{"formula": "ZrWC2", "sg": "P-6m2", "case": "uniaxial [1-100] strain of +2.4%", "xc": "LAK", "N(E) within ~0.2 eV of EF [states/eV per atom]": 0.549, "average Fermi velocity [10⁵ m/s]": 3.103}
{"formula": "FeCo2Sn3", "sg": "Cmmm", "xc": "MACE-MPA-0 (machine-learned potential)", "lowest zone-centre optic mode frequency (negative when imaginary) [cm⁻¹]": 70.23}
{"formula": "Pt6GeSi2", "sg": "P31m", "case": "under 4 GPa", "xc": "DFT-PBEsol", "volumetric change [%]": -2.075}
{"formula": "ordered Ge0.875Si0.125", "sg": "Amm2", "case": "+4.5% shear, axes [001] and [100]", "xc": "PET-OMAD-S (machine-learned potential)", "remark": "without LO-TO splitting", "highest phonon wavenumber at q = 0 (without LO–TO splitting) [cm⁻¹]": 383}